Calculated properties

formula, space group, functional, result
GaCrVN, #164, r²SCAN, nearest-neighbour V–N distance 2.01 angstrom; nearest-neighbour Cr–N distance 2.03 angstrom; nearest-neighbour V–Ga distance 2.68 angstrom
MnGa2AsO8, Cmmm, r2SCAN+U, nearest-neighbour As–O distance 1.82 angstrom; nearest-neighbour Mn–O distance 1.85 angstrom; nearest-neighbour Ga–O distance 1.92 angstrom
PdWNb14, #65, r²SCAN, nearest-neighbour Nb–W distance 2.76 angstrom; closest Nb–Nb contact distance 2.79 angstrom; nearest-neighbour Nb–Pd distance 2.81 angstrom
ZrMgSc2C, #123, r²SCAN, nearest-neighbour Sc–C distance 2.29 angstrom; nearest-neighbour Zr–C distance 2.32 angstrom; nearest-neighbour Mg–Zr distance 3.24 angstrom
Zn2Pd5P, #55, r²SCAN, nearest-neighbour Pd–P distance 2.34 angstrom; nearest-neighbour Pd–Zn distance 2.56 angstrom
WPuO6, #148, r²SCAN, nearest-neighbour W–O distance 1.91 angstrom; nearest-neighbour Pu–O distance 2.06 angstrom
AgRhLa2, #166, r²SCAN, nearest-neighbour La–Rh distance 2.89 angstrom; nearest-neighbour La–Ag distance 3.26 angstrom
Y2H2S, P-3m1, r²SCAN, nearest-neighbour Y–H distance 2.21 angstrom; nearest-neighbour Y–S distance 2.78 angstrom
CuEuLaS3, #62, r²SCAN, nearest-neighbour Cu–S distance 2.31 angstrom; nearest-neighbour La–S distance 2.90 angstrom; nearest-neighbour Eu–S distance 2.98 angstrom
V5RuTe12, #12, r2SCAN+rVV10, nearest-neighbour V–Te distance 2.59 angstrom; nearest-neighbour Ru–Te distance 2.63 angstrom
Rh8MgCa3, #160, r²SCAN, closest Rh–Rh contact distance 2.60 angstrom; nearest-neighbour Ca–Rh distance 3.02 angstrom; nearest-neighbour Mg–Rh distance 3.03 angstrom
BiCu2Rb4As, #38, r2SCAN+rVV10, nearest-neighbour Cu–As distance 2.30 angstrom; nearest-neighbour Cu–Bi distance 2.59 angstrom; closest Rb–Rb contact distance 3.43 angstrom; nearest-neighbour Rb–As distance 3.56 angstrom
Zn3CaSb3, #176, r2SCAN+rVV10, nearest-neighbour Zn–Sb distance 2.61 angstrom; nearest-neighbour Ca–Sb distance 3.39 angstrom
PbAgRbCl6, #149, r2SCAN+rVV10, nearest-neighbour Pb–Cl distance 2.55 angstrom; nearest-neighbour Ag–Cl distance 2.72 angstrom; nearest-neighbour Rb–Cl distance 3.23 angstrom
CoNa2O3, #12, r2SCAN+U, nearest-neighbour Co–O distance 1.86 angstrom; nearest-neighbour Na–O distance 2.20 angstrom
NbTi2Hf, #123, r²SCAN, nearest-neighbour Ti–Nb distance 2.82 angstrom; nearest-neighbour Hf–Ti distance 3.02 angstrom
Co3YP2, #12, r²SCAN, nearest-neighbour Co–P distance 2.14 angstrom; nearest-neighbour Y–P distance 2.80 angstrom
Ag2Ca3, #127, r²SCAN, closest Ag–Ag contact distance 2.90 angstrom; nearest-neighbour Ca–Ag distance 3.22 angstrom
Sn2Ba3P4, #14, r2SCAN+rVV10, nearest-neighbour Sn–P distance 2.49 angstrom; nearest-neighbour Ba–P distance 3.18 angstrom
Ga3Pd2Ce, #191, r²SCAN, nearest-neighbour Pd–Ga distance 2.65 angstrom; nearest-neighbour Ce–Pd distance 3.11 angstrom
LiFeP3O9, P212121, r2SCAN+U, nearest-neighbour P–O distance 1.48 angstrom; nearest-neighbour Li–O distance 2.01 angstrom; nearest-neighbour Fe–O distance 2.06 angstrom
Ga7Sr2Ge, #115, r²SCAN, closest Ga–Ga contact distance 2.51 angstrom; nearest-neighbour Ga–Ge distance 2.63 angstrom; nearest-neighbour Sr–Ga distance 3.42 angstrom
Pt4Rh5, #139, r²SCAN, closest Rh–Rh contact distance 2.66 angstrom; nearest-neighbour Rh–Pt distance 2.73 angstrom
Cu2Ti3VP6O24, #1, r2SCAN+U, nearest-neighbour P–O distance 1.51 angstrom; nearest-neighbour Ti–O distance 1.87 angstrom; nearest-neighbour V–O distance 1.92 angstrom; nearest-neighbour Cu–O distance 1.94 angstrom